[r²SCAN] cubic perovskite SrNbO3 [Pm-3m]: near-Fermi-level density of states (DOS, window half-width ≈ 0.4 eV) = 0.241 states/eV per atom
[r²SCAN] Mo1 N5 Ti4 [C2/m]: near-Fermi-level density of states (DOS, window half-width ≈ 0.4 eV) = 0.384 states/eV per atom
[PBE] O1 Zr3 [P6322], neutral missing O atom, 24-atom cell: near-Fermi-level density of states (DOS, window half-width ≈ 0.4 eV) = 0.756 states/eV per atom
[PBEsol] C1 Si3 [P3m1], neutral missing Si atom (site 8 of 9), 36-atom cell: near-Fermi-level density of states (DOS, window half-width ≈ 0.4 eV) = 0.179 states/eV per atom
[LDA] MnNiGe [P63/mmc], Al substituting for Ge, under -2% of biaxial strain in the (0001) plane (on the ordered crystal's own axes), 25% Al: near-Fermi-level density of states (DOS, window half-width ≈ 0.4 eV) = 0.752 states/eV per atom, spin polarization P close to the Fermi level = -22.37 %, M_tot per cell = 10.49 Bohr magnetons, maximum local spin moment = 2.642 Bohr magnetons
[PBE] hcp Au [P63/mmc], (10-10) surface, 15.1 Å film: near-Fermi-level density of states (DOS, window half-width ≈ 0.4 eV) = 0.329 states/eV per atom
[PBE] Cu1 Hg1 Zr4 [P4/mmm], neutral Zr antisite on the Hg site, 24-atom cell: near-Fermi-level density of states (DOS, window half-width ≈ 0.4 eV) = 0.937 states/eV per atom
[PBEsol] Co1 Rh1 [P-6m2]: near-Fermi-level density of states (DOS, window half-width ≈ 0.4 eV) = 1.232 states/eV per atom, spin polarization P close to the Fermi level = -6.60 %, maximum local spin moment = 1.880 Bohr magnetons